We ran GGA-PBEsol on the band of the scissor of SiH2 bonded to two Si (one mode per cell) at the reacting site after the step Si2H6(g) → Si2H5* + H* (at the two atoms of one dimer (bare Si and bare Si)) on (2×1) Si(001) with H termination everywhere else (2.4 nm² cell) (remark: not checked against measurements; the product may have lower forms) and found that its out-of-plane IR intensity per cell is 8.0 km/mol. We ran RPBE//r2SCAN+rVV10 on the etch step *NH + HBr(g) → Br (on 1 Si) + *NH-H (HBr splitting its H-Br bond; once the site has reacted with 1 HBr) on bare β-Si3N4(10-10) (1.32 nm² cell) (remark: not checked against measurements) and found that its E_ads of the reactant (negative if bound) is -0.09 eV. When ion-pair dissociation of gaseous SnO into Sn⁺ and O⁻ by electron impact is calculated with ωB97M-V//ωB97X-D3(BJ) (remark: not checked against measurements; unsure, as CCSD(T) disagrees), the thermodynamic threshold (T = 0 K) is 10.81 eV. We ran harmonic transition-state theory on rev-vdW-DF2 on Mo(cyclo-CCHCHCHCH)* → Mo* + cyclo-CCHCHCHCH* on Mo(111) (remark: this method missed its lab check on barriers; the saddle has no imaginary mode on a rigid slab) and found that its log10 of the rate constant of the forward reaction in s⁻¹ at 200 °C is 4.9, its log10 of the rate constant of the forward reaction in s⁻¹ at 300 °C is 6.3, its log10 of the rate constant of the forward reaction in s⁻¹ at 400 °C is 7.2 and its log10 kb (s⁻¹ per site, unit coverages) at 300 °C is 8.2. We ran rev-vdW-DF2 on Ti(HI)(NH) adsorbed on N/Ti-terminated TiN(100) and found that its smallest bond length between Ti of the adsorbate and N of the surface is 1.94 Å, its shortest titanium-titanium bond from adsorbate to surface is 2.83 Å, its smallest bond length between N of the adsorbate and Ti of the surface is 2.05 Å, its d(Ti–I) in the adsorbate is 2.70 Å, its d(I–H) in the adsorbate is 1.81 Å and its d(Ti–N) in the adsorbate is 1.81 Å. We ran rev-vdW-DF2 on solid Al(C11H22N3Si2)(Me)2 (C11H22N3Si2 has SMILES C[Si](C)(C)[N-]c1cccc(N[Si](C)(C)C)n1) (molecular crystal, space group P21/c, 4 formula units per primitive cell) and found that its ρ_calc is 1.085 g/cc and its unique-axis length is 13.484 Å. We ran RPBE//r2SCAN+rVV10 on the reaction Y* + 3 F* + 2 CH4(g) → Y vacancy + YF(CH3)2(g) + 2 HF(g) at a top Y atom (originally bonded to 3 O and 3 F) on surface-fluorinated bixbyite Y2O3(111) (F coverage: 3.1 atoms/nm²) (1.94 nm² cell) (remark: r2SCAN+rVV10 missed its lab check on which materials etch) and found that its overall reaction energy per removed atom is 11.43 eV. We ran HSE06 on r2SCAN geometries on an In atom (bonded to 6 O; 3.51 Å from the defect) at an O vacancy (charge +2; the missing O was bonded to 1 In, 1 Ga and 2 Zn; nearest metals Zn at 2.2 Å, In at 2.5 Å, Ga at 2.7 Å, Zn at 3.0 Å and In at 3.5 Å) in a-InGaZnO4 obtained at a quenching rate of 3 K ps⁻¹ (remark: such values missed their lab check, which had only other elements; a learned potential made the glass; includes a lasting rearrangement of the glass) and found that its ¹¹⁵In quadrupole coupling C_Q (eQV_zz/h) is 98 MHz. When ZrNiGa (space group #189) (r2SCAN structure) is calculated with PBEsol + Boltzmann transport with a constant mean free path (remark: the same calculation in r2SCAN missed its lab check; so anisotropic that a polycrystal's value can lie far from the mean), the apparent carrier concentration from the magnitude of the mean Hall coefficient at 295 K is 0.377 ×10²² cm⁻³. We ran PBEsol on r2SCAN geometries on Si migration by the vacancy mechanism in TiSi2 (space group Fddd) (self-diffusion, axes a < b < c, rich limits set by the pure elements or spontaneous vacancies, ignoring other compounds) (remark: the same calculation in r2SCAN missed its lab check; diffusion in real samples may be far faster) and found that its activation energy of diffusion with equilibrium vacancies, Ti-rich is 2.43 eV and its activation energy of diffusion with equilibrium vacancies, Si-rich is 3.43 eV. We ran r2SCAN-D4//ωB97X-D3(BJ) on the removal of OH from gaseous WF3(OH) to leave WF3 (remark: not checked against measurements; a ground state's spin is unsure) and found that its energy required to break the bond at T = 0 K is 4.60 eV. We ran r2SCAN+rVV10 on one CO molecule in amorphous SiO2 containing one OH for every six silicon atoms (simulated as Si36O75H6) (at one cell's lowest site, centred 2.81 Å from the nearest atom of the undisturbed glass, closest contact C to H 2.15 Å) (remark: not checked against measurements; the glass is a bond-switching model) and found that its energy of solution from the gas phase (negative if energetically favourable) is -0.34 eV and its ZPE term in the dissolution energy is 0.04 eV. When rutile-phase TiO2 containing 1 Mg in place of Ti and 1 vacant O site per 8 formula units (lowest arrangement found, (101) film clamped to the lattice of SnO2, space group P1, the ideal rutile cell's axes, single domain at 0 K and fixed strain) is calculated with r2SCAN+rVV10 with PBEsol's Born charges and ε∞ (remark: this method missed its lab check; for one orientation of the dopants; the cell is polar, so this may be a frozen ferroelectric's response; r2SCAN+rVV10 missed a lab check of how strain shifts anatase's soft mode; undoped rutile TiO2 comes out much too soft), the out-of-plane induced polarization at 1 MV/cm (softer sense) is 8.69 μC cm⁻² and the energy stored per unit volume at a through-thickness field of 1 MV/cm of the softer polarity is 4.52 J/cm³. When bis(ethylcyclopentadienyl)ruthenium adsorbed on a full inhibitor layer of benzotriazole (bound by benzotriazole → C6H5N3*; 1.9 per nm²) on clean Ru(0001) surface (1.57 nm² cell) is calculated with optB88-vdW//r2SCAN+rVV10 (remark: not checked against measurements), the molecular E_ads, negative for exothermic adsorption is -1.22 eV. When water attack on the SiN_x model cluster Si(NH2)F2-NHSiH3 in the aqueous phase with rupture of the Si–N bond (3 further explicit waters, in pure water, an alternative to the lowest path found, associative path) is calculated with ωB97M-V/C-PCM//B3LYP-D4 (remark: this method missed its lab check; the vibrations don't confirm a saddle; ωB97M-V's Si-N barriers are far below those from measured etch rates), the Gibbs energy of activation at 25 °C taken as the largest increase from the reactants or any preceding minimum is 79.2 kJ mol⁻¹. When gas-phase CH4 activation by Co(CO)2(NO) through oxidative addition to yield CoH(CH3)(CO)2(NO) is calculated with PBE0-D3(BJ)//ωB97X-D3(BJ) (remark: the same calculation in ωB97M-V missed its lab check on activation energies; spin-contaminated), the activation enthalpy ΔH‡ at 298 K for the singlet pathway from isolated reactants is 122.7 kJ mol⁻¹. We ran r2SCAN+rVV10 on amorphous SiO2 bearing 4.1 Si-CH3 per nm², with adsorbed N2 (coverage 0.69 per nm², intact) (remark: one small patch, and a learned potential made the glass) and found that its E_def(surface) is 0.00 eV, its deformation energy of the adsorbate is 0.00 eV, its E_int between the deformed adsorbate and surface is -0.18 eV, its nonlocal correlation contribution to the adsorption energy (dispersion) is -0.12 eV, its change in zero-point energy upon adsorption is 0.01 eV and its highest harmonic ν̃ of the adsorbate is 2426 cm^-1. When gaseous CHI (name: iodomethylene) is calculated with ωB97X-D3(BJ) (remark: a ground state's spin is unsure), the harmonic normal-mode frequency no. 1 of 3 counted from the lowest is 639 cm^-1, the harmonic normal-mode frequency no. 2 of 3 counted from the lowest is 919 cm^-1 and the harmonic normal-mode frequency no. 3 of 3 counted from the lowest is 3016 cm^-1. When the aqueous cleavage of the Si-O bond of SiF-O at a corner of the cage Si4O6, whose other corners bear H (a cluster model of SiO2) by H3PO4 (3 further explicit waters, etchant at 1 mol/L, associative path) is calculated with ωB97M-V/SMD//B3LYP-D4 (remark: this method missed its lab check), the Gibbs energy of activation at 25 °C taken as the largest increase from the reactants or any preceding minimum is 36.3 kJ mol⁻¹, the log₁₀(k_TST/s⁻¹) per bond (25 °C, [etchant] = 1 M) is 6.4 and the log10 of the bimolecular Eyring rate constant per bond (L mol⁻¹ s⁻¹, 25 °C, dilute limit) is 6.4. When the Σ17 (223)[1-10] symmetric tilt grain boundary in L12 Al3Sc is calculated with r2SCAN + Landauer transport (remark: this method missed its lab check on pure metals' clean boundaries), the RA is 1.57 fΩ m², the mean electron reflectivity is 46.4 % and the ballistic Landauer conductance per unit area is 0.2964 ×10¹⁵ S/m². We ran harmonic transition-state theory on RPBE//rev-vdW-DF2 on the reaction Al(CH3CH(CH2)CH3)3* → Al(CH3CH(CH2)CH3)2* + CH3CH(CH2)CH3* on Al-terminated Al3Ti(110) and found that its log10 kb (s⁻¹ per site, unit coverages) at 300 °C is 4.2 and its log10 of the reactive sticking coefficient at 300 °C is -12.8. When a freestanding (100) thin film (t = 1.04 nm) of RuAl (space group #221) (7 atomic layers, both faces Al-terminated, with 5.6 F atoms/nm² adsorbed in an ordered layer on the top face) is calculated with r2SCAN meta-GGA, the adsorbate height h_F measured from the film's topmost atom is 1.68 Å and the smallest F adatom–Al nearest-neighbour separation is 1.68 Å. We ran rev-vdW-DF2 on the reaction H2* + Cl* → HCl* + H* on Rh(111) precovered with 6.0 I per nm² (1.01 nm² cell) (remark: this method missed its lab check on clean surfaces' barriers; DFT didn't follow the whole path; it binds differently on the clean surface; the clean surface's value is doubtful) and found that its coverage-induced shift of the transition-state energy from its clean-surface value, both relative to the gas phase is 0.37 eV. When the reaction O-H* + HfCl4 → O-HfCl3* + HCl at a full inhibitor layer of butylphosphonic acid (bound by BuPO3H2 + OH* → PC4H10O3* + H2O; 4.5 per nm²), less one molecule per cell, on hydroxylated monoclinic ZrO2(-111) with 4.5 bridging OH nm⁻² (1.33 nm² cell) is calculated with HSE06-D3(BJ)//r2SCAN+rVV10 (remark: not checked against measurements; other bonds change too; the reference layer relaxed to a lower form; the separated products may be too high), the ΔEr for non-interacting reactants going to non-interacting products is -0.30 eV.